LaNi4Sc (F-43m, No. 216), neutral La-site vacancy, 24-atom cell, from the pure elements; DFT (PBEsol); formation enthalpy 0.90 eV
CaSiZn (P63/mmc, No. 194), neutral Zn-site vacancy, 54-atom cell, from the pure elements; DFT (r2SCAN); formation enthalpy 1.51 eV
layered antiperovskite Br3Li7O2, neutral O-site vacancy, 24-atom cell, from the pure elements; hybrid DFT (HSE06); formation enthalpy 6.56 eV
GaIn2Te3 (P-3m1, No. 164), neutral In-site vacancy, 24-atom cell, from the pure elements; optB86b-vdW (remark: doubtful: it includes the strain energy of another functional's geometry); formation enthalpy 0.58 eV
S3SeTe2Zn6 (Cm, No. 8), neutral Zn-site vacancy (site 6 of 6), 24-atom cell, from the pure elements; DFT (r2SCAN) (remark: doubtful); formation enthalpy 2.85 eV
ordered In0.5Al0.5P (Cm, No. 8), neutral P-on-In antisite (site 1 of 3), 36-atom cell, from the pure elements; DFT (LDA) (remark: doubtful: it includes the strain energy of another functional's geometry); formation enthalpy 2.09 eV
ReS8VW2 (Imm2, No. 44), neutral Re-on-S antisite (site 4 of 4), 24-atom cell, from the pure elements; rVV10; formation enthalpy 5.91 eV
AgHg2I5 (P1, No. 1), neutral native I interstitial, 32-atom cell, from the pure elements; DFT (PBEsol); formation enthalpy 0.23 eV
AsCaNi4P2 (P4/mmm, No. 123), neutral P-site vacancy, 32-atom cell, from the pure elements; DFT (r2SCAN); formation enthalpy 2.67 eV
Mg2GeSi2O8 (C2/m), neutral Ge-on-Si antisite, 26-atom cell, from the pure elements; DFT (PBEsol); formation enthalpy 3.14 eV
Cd2STe (P3m1), neutral Te vacancy (site 2 of 3), 36-atom cell, from the pure elements; DFT (PBEsol) (remark: doubtful: two programs disagree under PBEsol); formation enthalpy 1.89 eV
MgIr2O6 (P42/mnm), neutral Mg vacancy, 36-atom cell, from the pure elements; vdW-DF-cx (remark: doubtful: it includes the strain energy of another functional's geometry); formation enthalpy 6.99 eV
AsCu2PSi2Zr2 (P4mm, No. 99), neutral P-site vacancy, 32-atom cell, from the pure elements; DFT (PBEsol); formation enthalpy 2.53 eV
AlFe2Ti (P4/mmm, No. 123), neutral O interstitial, 32-atom cell, from the pure elements; DFT (r2SCAN) (remark: doubtful: the cells may be in different spin or electronic states, so their differences needn't come from the stated change); formation enthalpy -2.58 eV
Ga6HfSc (P4/mmm, No. 123), neutral Ga-site vacancy (next to 8 Ga, 2 Hf and 2 Sc), 32-atom cell, from the pure elements; MACE-MPA-0 (machine-learned potential); formation enthalpy 0.71 eV
S7TeVW3 (P3m1, No. 156), neutral Te-on-S antisite (site 2 of 7), 36-atom cell, from the pure elements; rVV10; formation enthalpy 1.53 eV
ordered HfSe1.25Te0.75 (Pm, No. 6), neutral H interstitial, 24-atom cell, from the pure elements; rVV10; formation enthalpy 0.87 eV
YCu3Al2 (P6/mmm), neutral Cu-on-Al antisite, 36-atom cell, from the pure elements; DFT (PBEsol); formation enthalpy 0.63 eV
Ag2AlTe3 (Cc, No. 9), neutral Al-site vacancy, 36-atom cell, from the pure elements; AM05 (remark: doubtful: it includes the strain energy of another functional's geometry); formation enthalpy 2.08 eV
BaCuLaS2Se (Cmcm, No. 63), neutral native S interstitial, 36-atom cell, from the pure elements; DFT (r2SCAN); formation enthalpy 0.57 eV
Br6MgSc2 (C2/m, No. 12), neutral native Sc interstitial, 27-atom cell, from the pure elements; rVV10; formation enthalpy 1.63 eV
Hf4ZrSe6Te4 (P3m1), neutral O interstitial, 45-atom cell, from the pure elements; SCAN+rVV10 (remark: doubtful: it includes the strain energy of another functional's geometry); formation enthalpy -2.68 eV
MoNbSi (Pnma, No. 62), neutral Nb-site vacancy, 24-atom cell, from the pure elements; PET-OMAD-S (machine-learned potential); formation enthalpy 3.22 eV
ordered Cd0.2Hg0.8Te (I-4, No. 82), neutral native Te interstitial, 30-atom cell, from the pure elements; vdW-DF-cx (remark: doubtful: it includes the strain energy of another functional's geometry); formation enthalpy 1.59 eV